## InGa4AlN6 (P3m1), neutral In(Ga) center (site 3 of 4), 36-atom cell, from the pure elements
PBEsol+D3 results
remark: doubtful: it includes the strain energy of another functional's geometry
defect formation enthalpy ΔH_f: 1.16 eV

## MgZnSe2 (P3m1), neutral V(Zn) center, 36-atom cell, from the pure elements
PBE results
defect formation enthalpy ΔH_f: 3.58 eV

## Ge3Si3N8 (R3), neutral Si vacancy, 28-atom cell, from the pure elements
LDA results
remark: doubtful: it includes the strain energy of another functional's geometry
defect formation enthalpy ΔH_f: 10.63 eV

## MgIr2Si (Fm-3m), neutral Ir(Mg) center, 32-atom cell, from the pure elements
r2SCAN results
defect formation enthalpy ΔH_f: 3.38 eV